Calculated properties

Calculations on W2ZnCaO8 [No. 3] with PBEsol yield a mean distance between the calcium site and the 6 closest atoms of 2.280 Å.